Computed values

Si-O hydrolysis of SiF₃-OHf(OH)₃(aq) by H2O (Hf silicate cluster), 3 additional explicit water molecules, pure water, associative mechanism | LC-ωPBE-D3(BJ)/SMD//B3LYP-D4 (remark: this method missed its lab check; includes the metal's uptake of water; the metal may hold too few waters; forms with a further bridge, which can be much lower, were left out) | relative Gibbs energy of intermediate 3 (adduct, 25 °C, separated reactants = 0): -35.5 kJ mol⁻¹ | G_rel of the 4th intermediate (adduct, 25 °C, separated reactants as reference): -27.9 kJ mol⁻¹ | relative Gibbs energy of transition state 5 (Si–O scission, 25 °C, separated reactants = 0): -8.0 kJ mol⁻¹ | product-complex free energy at 25 °C, referenced to the free reactants: -47.6 kJ mol⁻¹
SiF₃-NHSiH₃ + H₃PO₄ reaction in water (Si–N bond breaking, silicon nitride cluster model), +1 explicit H2O, [etchant] = 1 M, associative route | ωB97M-V/SMD//B3LYP-D4 (remark: this method missed its lab check) | relative Gibbs energy of intermediate 3 (adduct, 25 °C, separated reactants = 0): -29.9 kJ mol⁻¹ | ΔG_TS4 relative to infinitely separated reactants (Si-N broken, 2 H transferred), 25 °C: 20.7 kJ mol⁻¹ | product-complex free energy at 25 °C, referenced to the free reactants: -51.5 kJ mol⁻¹
NH₃-aided aqueous reaction of water with the SiO₂ model cluster Si(OSiH₃)₃-OH that breaks the Si–O bond, associative pathway, 3 additional explicit waters, etchant concentration 1 mol/L | r2SCAN-D4/SMD//B3LYP-D4 (remark: this method missed its lab check; a structure keeps a stray imaginary mode) | relative Gibbs energy of intermediate 3 (adduct, 25 °C, separated reactants = 0): 43.8 kJ mol⁻¹
Ti silicate Ti-O scission by HF₂⁻ (Ti(OSiH₃)₂(OH)-OSiH₃ cluster, aqueous phase), explicit solvation by 3 further H2O, 1 mol dm⁻³ etchant, mechanism in which the metal first coordinates the new ligand | ωB97M-V/SMD//B3LYP-D4 (remark: this method missed its lab check; includes the metal's uptake of water; the metal may hold too few waters; forms with a further bridge, which can be much lower, were left out) | G(INT3) − G(separated reactants) at 25 °C with the bond intact and a new non-water group bound to the metal: -28.2 kJ mol⁻¹ | product-complex free energy at 25 °C, referenced to the free reactants: -31.3 kJ mol⁻¹